* monoclinic hafnia (space group P21/c), N incorporated on the O sublattice (NO), O site with Hf coordination number 4 and average bond distance 2.20 Å, supercell moment 1 μB for charge 0, 0 μB for charge -1, metastable atomic arrangement for charge 0: HISS (remark: one charge is never the lowest (negative U); such barriers missed their lab check, and real ones can be far lower) classical barrier to electron trapping by the defect in charge state 0, from configuration-coordinate curves 1.66 eV, electron capture barrier from Marcus theory (initial charge state 0) 1.82 eV
* gaseous TeF3, name: tellurium trifluoride: B2GP-PLYP-D3(BJ)//ωB97X-D3(BJ) adiabatic electron affinity (AEA) 2.99 eV